With transition-state theory on optB88-vdW//r2SCAN+rVV10, we obtain for the reaction Ru(C6H6)(chd·H)* + H2 → RuH(C6H6)(chd·H)* + H* (with that H on an atom that held the fragment) on amorphous HfO₂ surface with an OH density of 6.7 nm⁻² and chemisorbed O-Ru(C₆H₆)(chd·H)* formed when Ru(C₆H₆)(chd) reacts at O-H* with H transferred to the chd ligand (1.19 nm² cell, gas at 10 Pa) (remark: not checked against measurements; a barrierless path may exist; a lower path may exist; one patch of a glass that a learned potential made; with estimated vibrations) a log10 of the rate constant of the reaction from the adsorbed state in s⁻¹ (250 °C) of -6.6.